Computed values

formula & space group & case & method & remark & result \\
\hline
triclinic C6H8Al2O4 & #2 & uniaxially strained by +2% along [001] & HSE06+D3(BJ) & doubtful & harmonic mean of the directional hole effective masses 1.163 m_e \\
hexagonal BaPdAs & #187 & - & SOGGA & - & atomic volume 25.0 A^3/atom \\
cubic TaCoNiGa & #216 & lattice parameters set to TaCoNiAl values & PET-OMat-S (machine-learned potential) & - & elastic stiffness c11 199.7 GPa; elastic stiffness c12 200.9 GPa; elastic stiffness c44 71.50 GPa \\
W2TiS5Te & Cm & - & vdW-DF2 & - & atomic volume 22.6 A^3/atom \\
tetragonal LaCu4Sn2 & #140 & - & HISS & - & atomic volume 18.4 A^3/atom \\
orthorhombic MgHgSi2As4 & #42 & - & LDA & doubtful: it includes the strain energy of another functional's geometry & E − E(I-4 ordering) 81.27 meV per atom \\
trigonal PdRuF6 & #143 & - & SevenNet-0 (machine-learned potential) & - & shear sound speed (polycrystalline) 1.811 km s⁻¹; Debye temperature derived from elastic moduli 244.9 K \\
tetragonal TaTiCu & #129 & - & MGGAC & - & computed band-gap energy 0.00 eV \\
trigonal Ti2VSSe5 & #156 & +1.5% [11-20]/[1-100] shear strain & PBEsol+DMFT & - & largest long-lived d-shell local moment in the paramagnetic state 0.956 μB; instantaneous d-shell moment (maximum over sites) 2.016 μB; quasiparticle mass enhancement factor m*/m_b 1.807 \\
monoclinic MgCd5Se3Te3 & #6 & - & r2SCAN & - & harmonic mean of the directional hole effective masses 0.270 m_e \\
BaV4O6 & P4/mmm & - & MACE-MPA-0 (machine-learned potential) & - & atomic volume 12.7 A^3/atom \\
tetragonal Ta2Ru4CuNi & #123 & - & r2SCAN & - & D_calc 13.27 g/cm^3; average nearest-neighbour interatomic distance 2.670 angstrom; lattice constant a 3.893 angstrom; lattice constant c 7.336 angstrom; Cu-site bond length averaged over the 12 nearest neighbours 2.706 angstrom \\
triclinic C14H12O8S4 & #2 & uniaxially strained by +2.4% along [100] & M06-2X & - & computed band-gap energy 4.07 eV \\
C16H8Br2As2O2 & P21/c & - & rVV10 & doubtful: the cells may differ in a second way, such as a distortion that only some of them made, so their differences needn't come from the stated change & lowest zone-center optical phonon frequency (negative if imaginary) 13.47 cm⁻¹ \\
Pd5Cu3 & P4/mmm & - & r2SCAN+SOC & - & enthalpy of formation -0.09 eV/atom \\
tetragonal FePt4Pd & #123 & ferromagnetic alignment & PBEsol & doubtful & average DOS within approximately ±0.4 eV of the Fermi level 1.227 states/eV per atom \\
cubic CrNi2In & #221 & lattice parameters set to CrNi2Al values & r2SCAN & - & net magnetic moment μ 0.69 μB/atom \\
trigonal Rb3Cs3Cd6AsP5 & #157 & uniaxially strained by -1.5% along [1-100] & HSE06 & - & computed minimum direct band gap 0.810 eV; strain energy per atom 1.994 meV per atom; uniaxial stress (tension positive) -1.109 GPa \\
orthorhombic Zr3SiO & #63 & - & MACE-MPA-0 (machine-learned potential) & without LO-TO splitting & ω_max(Γ) 382 cm⁻¹ \\
tetragonal Mg5PdIn2 & #139 & under biaxial strain of -0.5% in the (001) plane & r2SCAN & - & computed band-gap energy 0.00 eV \\
monoclinic GaAlSb2 & #8 & - & LDA & - & harmonic mean of the directional hole effective masses 0.085 m_e \\
tetragonal Cu3In2Sb & #123 & - & PBEsol & - & atomic volume 17.3 A^3/atom \\
Ba3ScO & Pm-3m & - & WC & - & bulk elastic modulus 35 GPa \\
cubic K2TaAlO6 & #225 & - & r2SCAN+SOC & - & atomic volume 11.9 A^3/atom \\